Computed values

Task: estimate the harmonic transition-state theory on optB88-vdW//rev-vdW-DF2 result for the reaction Mo(CH2CHCH2)Cp(CO)2* → Mo(CH2CHCH2)Cp(CO)* + CO* on Mo(110) precovered with 2.9 CH2CHCH2 per nm² (surface cell area 1.75 nm²) (remark: the same calculation in rev-vdW-DF2 missed its lab check on clean surfaces' barriers; the layer rearranges into a higher form than its reference, and a lower one may exist; an adsorbed state may be short-lived; the search may have missed a lower arrangement of the layer; only an estimate, as no saddle converged; may be too fast, as any rise to the separated fragments isn't counted).
Answer: log10 of the forward rate constant in s⁻¹ (200 °C) 7.4, log10 of the forward rate constant in s⁻¹ (300 °C) 8.3 and log10 of the forward rate constant in s⁻¹ (400 °C) 9.0

Task: estimate the PBEsol + Boltzmann transport with a constant mean free path result for Li2BaMg2Ge2 (#166) (after r2SCAN structural relaxation) (remark: the same calculation in r2SCAN missed its lab check).
Answer: ordinary weak-field Hall coefficient at 295 K (negative if electron-like) (field along a) -30.6 ×10⁻¹⁰ m³/C, ordinary weak-field Hall coefficient at 295 K (negative if electron-like) (field along c) 23.8 ×10⁻¹⁰ m³/C and ordinary weak-field Hall coefficient at 295 K (negative if electron-like) (averaged over directions) -12.5 ×10⁻¹⁰ m³/C

Task: estimate the ωB97M-V without VV10//ωB97X-D3(BJ) result for gaseous Mo(PF3)5 (name: pentakis(trifluorophosphine)molybdenum).
Answer: dipole moment 2.17 D

Q: What does RPBE//rev-vdW-DF2 give for an adlayer of ScCp on Sc/Si-terminated ScSi(010) (axes c < a < b) (surface cell area 1.6 nm²) (remark: not checked against measurements)?
A: The mean formation energy per adsorbate (0.6 per nm², against Sc(s), CH4(g) and H2(g)) is 5.86 eV, the mean formation energy per adsorbate (2.5 per nm², against Sc(s), CH4(g) and H2(g)) is 5.21 eV, the mean formation energy per adsorbate (3.1 per nm², against Sc(s), CH4(g) and H2(g)) is 5.29 eV, the mean formation energy per adsorbate (3.8 per nm², against Sc(s), CH4(g) and H2(g)) is 5.52 eV and the mean formation energy per adsorbate (4.4 per nm², against Sc(s), CH4(g) and H2(g)) is 5.76 eV.

Q: What does r²SCAN + T-matrix and Boltzmann transport give for V_Ga in gallium nitride (net charge -3 per defect, number density 1 x 10^20/cm^3, scattering by free charge carriers excluded) (remark: this method missed its lab check on dopants that give free carriers; the defect's scattering is probably a little low; a lower structure may have been missed; this charge state may not be the stable one)?
A: The lattice thermal conductivity at 300 K (perpendicular to c) is 89.9 W/(m K) and the lattice thermal conductivity at 300 K (along c) is 87.3 W/(m K).

Q: What does HSE give for a Si dangling bond (backed by two Si and one O) near the interface of SiO2 on Si(001) (model 3) (0.8 Å into Si from interface 2, EF = E_VBM(Si), H2 molecule reference) (remark: one site in one model; not checked against measurements)?
A: The formation energy from the H-passivated site (charge +1) is 0.52 eV, the formation energy from the H-passivated site (charge 0) is 1.07 eV and the formation energy from the H-passivated site (charge -1) is 2.36 eV.

Task: estimate the scalar-relativistic CCSD(T) result for an isolated pair of neutral V and Rb atoms (lowest electronic state found, relative to the separate atoms) (remark: not checked against measurements; less sure, as one determinant describes the pair poorly).
Answer: interaction energy (2 Å apart) 2.534 eV, interaction energy (2.2 Å apart) 1.270 eV, interaction energy (2.4 Å apart) 0.460 eV, interaction energy (2.6 Å apart) -0.041 eV and interaction energy (2.8 Å apart) -0.338 eV

Task: estimate the r²SCAN result for an O atom (bonded to 3 In; to 3 In and 1 Zn without the defect; 3.56 Å from the defect) at interstitial H (charge +1; as a hydroxyl; nearest metals Zn at 2.2 Å, Ga at 2.5 Å, In at 2.6 Å, In at 2.9 Å and In at 2.9 Å) in amorphous 3:1:2 indium-gallium-zinc oxide (remark: such values missed their lab check; a learned potential made the glass).
Answer: quadrupole coupling C_Q of ¹⁷O 3.92 MHz and field-gradient asymmetry η 0.58

Task: estimate the r²SCAN-D4/SMD//B3LYP-D4 result for the In-P bond-breaking step in wet etching of InP (modeled by the In(OH)2(H2O)-PH2 cluster) by liquid water (hydrolysis in pure water, 4 additional explicit water molecules) (remark: this method missed its lab check; includes the metal's uptake of water; the metal may hold too few waters).
Answer: Gibbs energy of the reactant complex relative to the separated reactants (25 °C) -13.9 kJ/mol, Gibbs energy of the first transition state relative to the separated reactants (3 H transfers, 25 °C) 62.4 kJ/mol, Gibbs energy of the intermediate relative to the separated reactants (with the bond whole and no new group other than water on the metal, 25 °C) 20.5 kJ/mol and Gibbs energy of the product complex relative to the separated reactants (25 °C) 14.6 kJ/mol

Task: estimate the RPBE on r²SCAN geometries result for amorphous TaC with one Ta atom replaced by Zn (average over sites) (remark: not checked against measurements; a learned potential made the glass; only 1 site gave a value; sites were chosen for an easy hop of the host's atom).
Answer: barrier to hop into a neighbouring Ta vacancy 1.05 eV

Task: estimate the r²SCAN+rVV10//rev-vdW-DF2 result for loss of one H atom from adsorbed SiHI2 to the surface, forming SiI2* and H*, on Si-terminated Mo3Si(110) (remark: the same calculation in rev-vdW-DF2 missed its lab check).
Answer: activation barrier from the adsorbed reactant 0.54 eV

Q: What does r²SCAN give for Si dangling bond back-bonded to two Si and one O near the interface of the HfO2/SiO2/Si(001) stack (0.6 Å into the Si from interface 1, the upper (001) face of Si against SiO2, total charge 0, reaction: Si-Cl + H2O → Si-OH + HCl) (remark: one path at one site in one model; the bonds that change differ from those named; only H's modes are counted, with one too many at the saddle; not checked against measurements)?
A: The zero-point correction to the forward barrier (with hydrogen) is -0.117 eV, the zero-point correction to the forward barrier (with deuterium) is -0.083 eV, the zero-point correction to the reverse barrier (with hydrogen) is 0.001 eV, the zero-point correction to the reverse barrier (with deuterium) is 0.000 eV, the zero-point correction to the reaction energy (with hydrogen) is -0.118 eV and the zero-point correction to the reaction energy (with deuterium) is -0.083 eV.

Task: estimate the r²SCAN with a full core hole result for an O atom (of a hydroxyl; neighbours Ga at 1.93 Å (which has 4 O), Zn at 2.18 Å (4 O); H at 0.975 Å; 0.98 Å from the defect) at interstitial H (charge +1; as a hydroxyl; nearest metals Ga at 2.4 Å, Zn at 2.5 Å, Zn at 2.7 Å, Zn at 2.7 Å and Zn at 3.2 Å) in amorphous InGaZnO4 of low density (4.75 g/cm³) (1 eV broadening, energy scale calibrated to ZnO's measured peak) (remark: not checked against measurements; a learned potential made the glass).
Answer: peak cross-section of the O K-edge absorption (1st of 2 peaks) 1.46 Mb and peak cross-section of the O K-edge absorption (2nd of 2 peaks) 1.22 Mb

Task: estimate the RPBE ΔSCF on r²SCAN+rVV10 geometries result for an N atom (in C2H6N; bonded to 2 C, and to 2 Cu of the surface) of the adsorbed product of the step SiMe3(NMe2) → SiMe3* + NMe2* on adsorbate-free Cu (111) facet (adsorbed at a surface density of 1.14 × 10¹⁴ per cm²) (remark: its lab check passed, but had no case like this; the product may have lower forms).
Answer: core-level N 1s binding energy (from the Fermi level, calibrated to one measured line) 397.70 eV

Q: What does r²SCAN+rVV10 give for polar orthorhombic (Pca21) Hf0.5Zr0.5O2 ((001) film at -3% biaxial strain, one quasi-random Hf16Zr16O64 cell) (remark: not checked against measurements)?
A: The lattice constant a is 5.093 Å, the lattice constant b is 4.889 Å and the lattice constant c is 5.169 Å.

Task: estimate the optB88-vdW//rev-vdW-DF2 result for the elementary step chain-C6* → 2 CCC* over Ir(211) (chain-C6: a chain of bare carbon atoms) (remark: the same calculation in rev-vdW-DF2 missed its lab check; a much lower path may exist).
Answer: activation barrier from the adsorbed reactant 1.82 eV

Q: What does LAK + Landauer transport give for the asymmetric 53° grain boundary (-3 -15 1)/(-1 -15 3) in C49 ZrSi2 (remark: the same calculation in r2SCAN missed its lab check on pure metals' clean boundaries; a lower structure may exist)?
A: The specific resistance is 5.52 fΩ m², the mean electron reflection probability (incident from the (-3 -15 1) grain) is 60.0 %, the mean electron reflection probability (incident from the (-1 -15 3) grain) is 61.8 % and the Landauer conductance per area is 0.1105 ×10¹⁵ S/m².

Q: What does HSE06 on r²SCAN+rVV10 geometries give for P21/c ZrO2 with 6.25% of the cations replaced by Y, charge-balanced by O vacancies at 1.56% site concentration (epitaxially strained to the (001) plane of the polar phase at +3% biaxial strain, in its own lowest-energy orientation, single Zr30Y2O63 SQS) (remark: not checked against measurements)?
A: The highest filled level relative to the polar Pca21 film's (aligned at the anions) is 0.03 eV and the lowest empty level relative to the polar Pca21 film's (aligned at the anions) is 0.33 eV.

Q: What does CCSD(T)//ωB97X-D3(BJ) give for the gas-phase dissociative ionization e⁻ + AlH2(OSiMe3) → AlH(OSiMe3) + H⁺ + 2 e⁻ (remark: not checked against measurements)?
A: The thermochemical threshold energy at 0 K is 17.20 eV.

Q: What does r²SCAN+rVV10 give for AlN (wurtzite), B content 16.7% of all cation sites, B in alternate (0001) layers only (variable-cell relaxation to zero stress, Al40B8N48 supercell, single-domain state) (remark: not checked against measurements)?
A: The piezoelectric constant e33 is 1.54 C/m², the piezoelectric constant e31 is -0.44 C/m², the piezoelectric constant e15 is -0.20 C/m² and the piezoelectric constant e31,f of a clamped film is -0.87 C/m².

Q: What does r²SCAN + Landauer transport give for P substituting for Sc at the Σ5 (210)[001] symmetric tilt grain boundary in L12 Al3Sc (2.68 solute atoms/nm²) (remark: this method missed its lab check on pure metals' clean boundaries; may not be converged)?
A: The specific resistance added to the clean boundary's is 0.37 fΩ m², the specific resistance is 1.91 fΩ m², the mean electron reflection probability is 52.3 % and the Landauer conductance per area is 0.2742 ×10¹⁵ S/m².

Task: estimate the scalar-relativistic Hartree-Fock result for a two-atom system of uncharged H and Ta in free space (lowest state identified, atoms colliding head-on, vs. initial relative kinetic energy) (remark: not checked against measurements; lacks spin-orbit coupling, which matters here).
Answer: distance of closest approach (at 1 eV) 1.288 Å, distance of closest approach (at 3 eV) 1.190 Å, distance of closest approach (at 10 eV) 0.999 Å, distance of closest approach (at 30 eV) 0.775 Å and distance of closest approach (at 100 eV) 0.544 Å

Q: What does rev-vdW-DF2//r²SCAN+rVV10 give for the reaction AsH3(g) → AsH2* + H* (dissociative adsorption) at the two atoms of one dimer (bare Si and bare Si) on clean Si(001)-2×1 with one Sn atom just underneath the site (2.36 nm² surface cell) (remark: r2SCAN+rVV10 missed its lab check on barriers; the adsorbed state is at another site)?
A: The activation barrier (from the adsorbed state) is 0.60 eV.

Task: estimate the B3LYP-D4/C-PCM result for the third transition state in the aqueous cleavage of the Si-N bond of SiF3-N(SiH3)2 (a cluster model of silicon nitride) by water (3 further explicit waters, in pure water, associative path; at this point: Si-N breaks).
Answer: Si-N distance (bond to the leaving group) 2.318 Å and magnitude of the imaginary frequency 191 cm-1